Relaxed structures from a DFT study of Au on Ga's site at the Ga core of the 90° Shockley partial in GaAs (F-43m)

They can include metastable forms and reference structures, such as a clean host or a free molecule. Learned potentials proposed many of the starting structures, and made any amorphous part.

The defect in the dipole's cell (As288AuGa287, charge +2), relaxed in r2SCAN:
576
Lattice="19.6274 -19.6999 0.0151 21.968 19.6999 -0.0305 0 0 16.0337" pbc="T T T"
As 20.443 -16.824 0.014
Ga 22.733 -15.993 0.018
As 15.681 -13.535 0.011
As 22.626 -13.538 0.012
Ga 18.001 -12.711 0.013
Ga 24.906 -12.678 0.009
As 10.979 -10.26 0.02
As 17.968 -10.251 0.007
As 24.879 -10.236 0.005
Ga 20.287 -9.435 0.007
As 20.321 -6.976 0.003
As 27.201 -6.99 0.003
Ga 22.639 -6.153 0.002
Ga 29.504 -6.199 0.02
Ga 8.616 -6.111 0.01
As 22.758 -3.693 -0.002
As 29.562 -3.743 0.012
As 8.543 -3.637 0.01
Ga 3.821 -2.869 0.012
Ga 18.178 -2.876 -0.003
As 18.497 -0.428 -0.002
Ga 1.125 0.42 0.021
As 35.448 2.823 0.003
As 21.131 2.87 -0.008
Ga 16.602 3.719 -0.01
Ga 23.468 3.71 -0.009
Ga 37.76 3.708 -0.011
As 30.6 6.1 0.029
As 16.683 6.162 0.002
As 23.58 6.164 -0.004
Ga 32.938 6.95 -0.001
Ga 18.989 6.976 -0.005
Ga 25.913 6.977 0
As 12.135 9.415 -0.007
As 19.016 9.426 0.001
As 25.952 9.441 -0.003
Ga 14.434 10.208 0.027
Ga 21.317 10.258 -0.007
Ga 28.28 10.263 0.008
As 21.283 12.715 -0.011
As 28.262 12.735 -0.009
Ga 16.692 13.464 -0.01
Ga 23.588 13.54 -0.014
As 23.483 15.997 -0.023
Ga 18.854 16.797 -0.021
As 3.478 -0.416 0.08
Ga 8.102 0.431 0.052
Ga 13.895 0.618 0.124
Ga 30.585 3.615 0.083
As 14.406 12.645 0.069
Ga 31.873 -3.016 0.215
As 32.432 -0.627 0.724
Au 11.469 0.568 1.462
As 34.726 -0.619 1.741
As 12.207 -3.574 1.875
As 28.786 -0.477 1.945
Ga 24.316 0.427 1.928
As 16.989 -16.818 2.011
Ga 19.292 -15.985 2.016
As 19.172 -13.533 2.013
As 26.05 -13.509 1.998
Ga 14.471 -12.751 2.016
Ga 21.475 -12.713 2.012
As 14.465 -10.267 2.009
As 21.439 -10.259 2.007
As 28.309 -10.256 1.997
Ga 30.616 -9.503 2.006
Ga 9.814 -9.405 2.027
Ga 16.799 -9.439 2.013
Ga 23.739 -9.432 2.01
As 30.606 -7.078 2.009
As 16.838 -6.968 2.015
As 23.767 -6.981 2.005
As 9.823 -6.91 2.015
Ga 19.175 -6.157 2.008
Ga 26.071 -6.174 2.002
Ga 12.164 -6.067 1.956
As 5.041 -3.666 2.021
As 19.298 -3.695 2.01
As 26.163 -3.718 1.996
Ga 35.108 -3.038 2.008
Ga 21.637 -2.861 1.997
Ga 28.468 -2.933 2.012
Ga 7.364 -2.794 2.05
Ga 14.629 -2.843 1.972
As 15.032 -0.396 2.033
As 21.955 -0.412 1.977
Ga 17.394 0.424 1.988
Ga 39.284 0.43 1.97
As 4.257 2.872 2.005
As 17.685 2.869 1.996
As 24.629 2.872 1.983
As 10.973 3.023 1.975
Ga 34.156 3.568 2.007
Ga 20.006 3.699 1.992
Ga 27.005 3.668 1.995
Ga 6.51 3.752 1.975
Ga 13.218 3.84 2.022
As 27.085 6.136 1.998
As 34.101 6.069 1.994
As 20.118 6.153 2
As 13.27 6.256 2.013
Ga 29.434 6.937 2.039
Ga 8.701 7.013 1.963
Ga 15.582 6.991 2.014
Ga 22.432 6.987 1.999
As 15.583 9.424 2.027
As 22.472 9.445 1.999
As 29.46 9.425 2.013
Ga 17.876 10.242 2.007
Ga 24.79 10.271 1.998
As 17.836 12.688 2.006
As 24.769 12.734 1.993
Ga 20.122 13.524 1.995
Ga 27.089 13.569 1.997
As 20.013 15.977 1.982
Ga 22.294 16.815 1.979
As 21.977 19.272 1.983
Ga 32.892 -6.301 2.116
Ga 4.696 0.431 2.051
As 31.707 2.769 2.136
As 32.855 -3.871 2.24
As 7.118 -0.332 2.17
Ga 31.032 0.395 2.452
As 11.704 -0.324 3.824
Ga 11.109 -2.762 3.923
As 38.085 -0.431 3.912
Ga 27.64 0.404 3.899
Ga 35.698 0.413 3.878
As 20.448 -16.824 4.017
Ga 22.736 -15.991 4.021
As 15.677 -13.547 4.014
As 22.62 -13.543 4.016
Ga 17.999 -12.72 4.014
Ga 24.908 -12.719 4.015
As 10.98 -10.27 4.025
As 17.971 -10.261 4.011
As 24.865 -10.275 4.011
Ga 27.157 -9.475 4.004
Ga 13.302 -9.401 4.005
Ga 20.289 -9.442 4.01
As 20.326 -6.984 4.006
As 27.157 -7.043 4.006
As 13.321 -6.908 3.984
Ga 29.466 -6.333 4.013
Ga 22.638 -6.155 4.005
Ga 15.675 -6.116 4.012
Ga 8.667 -6.035 4.027
As 29.459 -3.919 4
As 36.241 -3.768 4.031
As 22.755 -3.699 3.998
As 15.762 -3.642 4.015
As 8.67 -3.52 4.034
Ga 3.799 -2.878 4.015
Ga 18.146 -2.855 4.005
Ga 25.07 -2.877 3.995
As 3.485 -0.42 4.005
As 18.45 -0.405 4.029
As 25.338 -0.424 3.967
Ga 1.15 0.424 3.989
Ga 20.826 0.423 3.993
As 28.145 2.826 4.021
As 14.3 2.915 3.997
As 21.135 2.87 3.993
As 35.419 2.855 3.994
As 7.587 2.99 4.013
Ga 16.604 3.709 4.011
Ga 23.476 3.701 3.988
Ga 37.757 3.696 3.977
Ga 9.855 3.842 3.985
As 16.687 6.155 4.018
As 23.589 6.162 3.997
As 9.84 6.265 3.975
Ga 32.939 6.936 4.007
Ga 12.136 7.032 4.019
Ga 18.989 6.972 4.007
Ga 25.922 6.983 3.999
As 19.016 9.421 4.007
As 12.129 9.455 4.015
As 25.966 9.453 3.999
Ga 14.442 10.2 4.041
Ga 21.315 10.255 4.004
Ga 28.298 10.289 4.009
As 21.279 12.71 3.999
As 28.301 12.775 3.998
Ga 16.693 13.483 4.018
Ga 23.582 13.534 3.994
As 23.469 15.989 3.984
Ga 18.857 16.817 3.979
Ga 14.014 0.48 4.074
Ga 30.569 3.607 4.131
As 30.594 6.093 4.071
As 14.425 12.626 4.079
Ga 31.668 -3.044 4.243
Ga 8.08 0.604 4.282
As 31.15 -0.64 4.771
Ga 10.323 0.634 5.517
As 28.844 -0.623 5.759
As 34.783 -0.481 5.926
Ga 39.261 0.419 5.924
As 16.965 -16.827 6.014
Ga 19.275 -15.997 6.018
As 19.161 -13.542 6.021
As 26.041 -13.501 6.035
Ga 14.509 -12.71 6.018
Ga 21.467 -12.722 6.021
As 21.43 -10.267 6.018
As 14.486 -10.242 6.004
As 28.305 -10.245 6.013
Ga 30.608 -9.475 6.037
Ga 9.816 -9.41 6.03
Ga 16.815 -9.427 6.011
Ga 23.73 -9.442 6.012
As 16.851 -6.965 6.001
As 23.753 -6.993 6.012
As 30.604 -7.048 6.041
As 9.826 -6.915 6.029
Ga 19.185 -6.153 6.006
Ga 26.057 -6.202 6.012
Ga 12.168 -6.066 6.003
As 26.123 -3.756 6.009
As 4.999 -3.704 6.018
As 19.307 -3.696 5.996
As 12.217 -3.562 5.995
Ga 28.423 -3.027 5.985
Ga 21.644 -2.863 6
Ga 35.083 -2.945 6.018
Ga 7.306 -2.837 6.026
Ga 14.629 -2.789 6.044
As 21.953 -0.414 5.992
Ga 4.488 0.432 6.045
Ga 24.283 0.437 5.984
As 4.233 2.885 6.019
As 17.699 2.869 6.014
As 24.609 2.88 6.001
As 10.944 2.963 5.964
Ga 20.019 3.695 6.002
Ga 26.97 3.695 5.997
Ga 34.237 3.685 6.037
Ga 6.494 3.76 6.035
Ga 13.235 3.754 6.008
As 34.155 6.147 6.01
As 13.259 6.191 6.006
As 20.124 6.151 6.009
As 27.073 6.155 6.011
Ga 8.695 7.023 5.994
Ga 15.561 6.976 6.025
Ga 22.437 6.978 6.003
Ga 29.418 6.964 6.047
As 15.579 9.412 6.042
As 22.471 9.436 6.006
As 29.455 9.442 6.021
Ga 17.875 10.228 6.012
Ga 24.786 10.255 6.004
As 17.845 12.672 6.01
As 24.754 12.715 5.999
Ga 20.124 13.532 6.001
Ga 27.069 13.537 5.998
As 20.014 15.989 5.988
Ga 22.297 16.825 5.987
As 21.993 19.285 5.958
Ga 32.901 -6.287 6.094
As 6.785 -0.414 6.101
Ga 17.319 0.43 6.056
As 32.869 -3.855 6.172
As 14.919 -0.334 6.182
As 31.908 2.821 6.15
Ga 32.554 0.44 6.458
As 10.139 -0.419 7.746
Ga 10.82 -2.812 7.919
As 25.488 -0.42 7.929
Ga 27.887 0.417 7.893
Ga 35.94 0.388 7.881
As 20.43 -16.826 8.027
Ga 22.715 -15.99 8.033
As 15.683 -13.537 8.026
As 22.619 -13.536 8.028
Ga 18.003 -12.713 8.028
Ga 24.896 -12.673 8.023
As 10.98 -10.262 8.037
As 17.97 -10.252 8.021
As 24.875 -10.232 8.02
Ga 13.313 -9.428 8.01
Ga 20.288 -9.435 8.022
Ga 27.175 -9.426 8.015
As 13.354 -6.95 7.983
As 20.322 -6.975 8.017
As 27.199 -6.982 8.02
Ga 22.639 -6.151 8.016
Ga 29.504 -6.195 8.037
Ga 8.594 -6.137 8.034
Ga 15.701 -6.147 8.008
As 36.234 -3.792 8.005
As 8.504 -3.676 8.039
As 15.826 -3.686 7.998
As 22.757 -3.69 8.01
As 29.562 -3.739 8.029
Ga 3.812 -2.872 8.033
Ga 18.187 -2.871 8.006
Ga 25.078 -2.863 8.007
As 18.526 -0.426 7.997
As 38.242 -0.436 7.966
Ga 1.116 0.419 8.03
Ga 20.849 0.426 7.989
As 35.45 2.823 8.019
As 7.623 2.894 8.02
As 21.14 2.872 8.01
As 28.178 2.855 7.98
As 14.365 3.009 8.021
Ga 23.472 3.709 8.007
Ga 37.762 3.706 8.004
Ga 9.863 3.8 7.972
Ga 16.649 3.764 8.016
As 30.599 6.1 8.046
As 9.835 6.226 7.986
As 16.714 6.195 8.025
As 23.581 6.162 8.013
Ga 32.938 6.948 8.015
Ga 12.134 6.999 8.007
Ga 19.01 6.999 8.015
Ga 25.912 6.973 8.017
As 12.133 9.424 8.011
As 19.027 9.442 8.02
As 25.947 9.434 8.014
Ga 14.432 10.215 8.046
Ga 21.325 10.267 8.01
Ga 28.273 10.251 8.026
As 21.285 12.721 8.007
As 28.246 12.717 8.011
Ga 16.693 13.468 8.008
Ga 23.588 13.542 8.005
As 23.477 15.998 7.996
Ga 18.858 16.8 7.996
As 3.466 -0.418 8.084
Ga 7.86 0.423 8.114
Ga 30.584 3.614 8.1
As 14.407 12.651 8.087
Ga 31.874 -3.015 8.232
Ga 13.881 0.63 8.249
As 32.434 -0.626 8.742
Ga 11.637 0.62 9.323
As 34.73 -0.617 9.757
As 12.246 -3.592 9.863
Ga 24.319 0.427 9.945
As 10.971 2.936 9.936
As 16.988 -16.818 10.03
Ga 19.29 -15.985 10.037
As 19.171 -13.533 10.032
As 26.037 -13.497 10.013
Ga 14.473 -12.754 10.03
Ga 21.474 -12.713 10.032
As 14.468 -10.271 10.02
As 21.437 -10.258 10.026
As 28.302 -10.245 10.015
Ga 30.612 -9.496 10.022
Ga 9.816 -9.405 10.045
Ga 16.802 -9.441 10.027
Ga 23.737 -9.43 10.027
As 30.605 -7.073 10.027
As 16.842 -6.971 10.025
As 23.765 -6.978 10.022
As 9.829 -6.912 10.03
Ga 19.178 -6.156 10.023
Ga 26.069 -6.172 10.022
Ga 12.178 -6.077 9.956
As 5.023 -3.679 10.044
As 19.304 -3.694 10.022
As 26.161 -3.716 10.014
Ga 35.109 -3.036 10.025
Ga 21.641 -2.859 10.012
Ga 28.466 -2.932 10.029
Ga 14.68 -2.82 9.981
As 28.782 -0.475 9.962
As 15.204 -0.403 10.036
As 21.961 -0.411 9.992
Ga 17.495 0.421 10.021
Ga 39.291 0.431 9.991
As 4.227 2.872 10.021
As 17.717 2.873 10.016
As 24.63 2.872 10.002
Ga 34.157 3.568 10.024
Ga 20.022 3.705 10.016
Ga 27.005 3.668 10.013
Ga 6.47 3.767 9.988
Ga 13.209 3.835 9.991
As 27.085 6.136 10.016
As 34.101 6.068 10.011
As 13.271 6.249 10.023
As 20.129 6.157 10.018
Ga 8.689 7.029 9.977
Ga 15.577 6.995 10.027
Ga 22.438 6.989 10.018
As 15.584 9.427 10.044
As 22.473 9.445 10.017
As 29.462 9.424 10.03
Ga 17.876 10.246 10.025
Ga 24.788 10.268 10.017
As 17.837 12.692 10.024
As 24.762 12.728 10.012
Ga 20.123 13.526 10.013
Ga 27.079 13.559 10.018
As 20.013 15.979 10.001
Ga 22.293 16.817 10
As 21.987 19.275 10.008
Ga 32.892 -6.298 10.133
Ga 7.34 -2.811 10.081
Ga 4.624 0.426 10.089
Ga 29.434 6.936 10.057
As 6.995 -0.359 10.231
As 31.706 2.769 10.153
As 32.856 -3.869 10.258
Ga 31.029 0.395 10.467
As 11.799 -0.393 11.597
Ga 11.184 -2.777 11.914
As 38.088 -0.43 11.931
Ga 27.638 0.404 11.918
Ga 35.7 0.414 11.895
Ga 9.833 3.824 11.944
As 20.444 -16.825 12.042
Ga 22.732 -15.993 12.048
As 15.677 -13.545 12.033
As 22.618 -13.544 12.039
Ga 17.999 -12.72 12.033
Ga 24.904 -12.716 12.034
As 10.982 -10.272 12.042
As 17.97 -10.26 12.03
As 24.863 -10.272 12.031
Ga 27.156 -9.476 12.026
Ga 13.307 -9.409 12.017
Ga 20.288 -9.441 12.029
As 20.324 -6.983 12.025
As 27.157 -7.043 12.028
As 13.331 -6.922 11.989
Ga 29.466 -6.332 12.031
Ga 22.637 -6.154 12.025
Ga 15.683 -6.126 12.025
Ga 8.675 -6.019 12.038
As 29.457 -3.918 12.018
As 36.242 -3.767 12.048
As 15.785 -3.656 12.024
As 22.753 -3.698 12.018
As 8.703 -3.506 12.041
Ga 3.795 -2.879 12.041
Ga 18.163 -2.858 12.023
Ga 25.069 -2.875 12.015
As 25.335 -0.422 11.988
Ga 1.147 0.422 12.03
Ga 14.068 0.414 12.013
Ga 20.864 0.423 12.029
As 28.144 2.826 12.04
As 14.289 2.879 11.969
As 21.145 2.872 12.019
As 35.42 2.855 12.013
As 7.561 3.002 12.006
Ga 16.583 3.697 12.009
Ga 23.482 3.704 12.011
Ga 37.758 3.697 11.997
As 16.683 6.146 12.026
As 9.842 6.248 11.968
As 23.592 6.164 12.017
Ga 32.94 6.935 12.024
Ga 12.131 7.034 12.017
Ga 18.984 6.968 12.02
Ga 25.925 6.985 12.018
As 19.014 9.417 12.023
As 12.129 9.456 12.028
As 25.969 9.455 12.017
Ga 21.313 10.253 12.021
Ga 28.301 10.293 12.025
As 21.277 12.708 12.017
As 28.309 12.779 12.014
Ga 16.693 13.484 12.036
Ga 23.579 13.532 12.014
As 23.466 15.987 12.006
Ga 18.857 16.818 11.998
As 3.476 -0.421 12.068
As 18.509 -0.412 12.067
Ga 30.568 3.607 12.149
As 30.594 6.092 12.089
Ga 14.441 10.201 12.055
As 14.425 12.627 12.096
Ga 31.667 -3.043 12.26
Ga 8.055 0.613 12.268
As 31.149 -0.64 12.787
Ga 10.33 0.636 13.184
As 28.844 -0.624 13.777
As 34.781 -0.482 13.942
Ga 39.257 0.42 13.948
As 10.923 2.93 13.916
Ga 13.195 3.743 13.946
As 16.965 -16.826 14.036
Ga 19.277 -15.996 14.042
As 19.162 -13.541 14.042
Ga 14.508 -12.707 14.038
Ga 21.468 -12.722 14.043
As 21.43 -10.267 14.037
As 28.312 -10.261 14.031
As 14.483 -10.238 14.025
Ga 9.816 -9.408 14.045
Ga 16.814 -9.427 14.032
Ga 23.73 -9.443 14.033
As 16.849 -6.965 14.024
As 23.753 -6.994 14.031
As 9.831 -6.914 14.039
Ga 19.183 -6.155 14.028
Ga 26.057 -6.203 14.032
Ga 12.18 -6.093 14.01
As 26.123 -3.757 14.028
As 5.018 -3.697 14.032
As 19.307 -3.697 14.023
As 12.247 -3.609 13.987
Ga 28.422 -3.028 14.003
Ga 21.645 -2.865 14.024
Ga 35.082 -2.946 14.034
Ga 7.328 -2.817 14.029
Ga 14.64 -2.834 14.049
As 21.964 -0.417 14.032
Ga 24.291 0.438 14.013
As 4.246 2.877 14.04
As 17.679 2.865 14.022
As 24.612 2.881 14.023
Ga 20.008 3.692 14.021
Ga 26.972 3.696 14.017
Ga 6.502 3.763 14.04
As 20.118 6.148 14.024
As 34.155 6.148 14.028
As 13.252 6.181 14.003
As 27.074 6.157 14.029
Ga 8.707 7 13.994
Ga 15.554 6.966 14.028
Ga 22.434 6.978 14.021
As 22.47 9.435 14.023
As 29.456 9.444 14.038
Ga 17.871 10.223 14.028
Ga 24.787 10.257 14.021
As 17.843 12.667 14.027
As 24.76 12.718 14.015
Ga 20.121 13.528 14.019
Ga 27.076 13.546 14.013
As 20.012 15.986 14.006
Ga 22.294 16.824 14.008
As 21.986 19.283 13.99
As 26.046 -13.501 14.052
Ga 30.611 -9.48 14.051
As 30.604 -7.052 14.058
Ga 32.9 -6.289 14.11
As 6.848 -0.395 14.147
As 14.929 -0.376 14.141
Ga 4.537 0.422 14.099
Ga 17.34 0.424 14.068
Ga 34.237 3.685 14.054
Ga 29.419 6.966 14.065
As 15.576 9.404 14.055
As 32.868 -3.857 14.189
As 31.908 2.821 14.167
Ga 32.552 0.44 14.474
As 10.464 -0.377 15.487
Ga 10.884 -2.803 15.903
Ga 27.892 0.417 15.912
Ga 35.934 0.388 15.899
Ga 13.311 -9.423 16.034
Ga 27.181 -9.436 16.03
As 13.347 -6.945 16.013
Ga 15.696 -6.149 16.033
As 36.231 -3.795 16.021
As 15.814 -3.687 16.03
Ga 25.079 -2.863 16.026
As 25.495 -0.422 15.952
As 38.233 -0.439 15.984
Ga 20.832 0.424 16.018
As 7.643 2.879 16.024
As 28.181 2.855 15.998
As 14.258 3.01 16.018
Ga 9.874 3.76 15.953
As 9.852 6.203 16.003
Ga 12.144 6.986 16.014
